Calculated properties

formula, symmetry, functional, compression modulus [GPa]
Ta3NbC4, Pm-3m, PET-OMAD-S (machine-learned potential), 299